cubic Sr<sub>6</sub>Pb<sub>2</sub>SO (Fm-3m) by MACE-MPA-0+D3(BJ) (machine-learned potential) → bulk modulus 34 GPa
chalcopyrite CdSiP<sub>2</sub> by r2SCAN → bulk modulus 84 GPa [experimental value: bulk modulus 97 GPa (chalcopyrite)]